DFT results

DFT-PBEsol run on CaTiN2O8 (space group P-3) (remark: without LO-TO splitting) finished: ω_max(Γ) = 1124 cm^-1
DFT-PBEsol run on BaBiS3 (space group Pm-3m) finished: N(E) within ~0.2 eV of EF = 0.534 states/eV per atom, G_VRH = 25.38 GPa, Young's modulus E in the Hill approximation = 65.47 GPa, elastic constant C11 = 114.9 GPa, elastic constant C12 = 20.40 GPa, elastic constant C44 = 16.30 GPa
BEEF-vdW run on Pt4CoCu5 (space group C2/m) finished: N(E) within ~0.2 eV of EF = 0.740 states/eV per atom, spin polarization P close to the Fermi level = -42.44 %, largest on-site spin moment = 1.986 μ_B
MACE-MPA-0 (machine-learned potential) run on Ni2Pd2Au3In2 (space group P-1), P-1 order with 43% unlike pairs finished: ΔEf = -0.19 eV per atom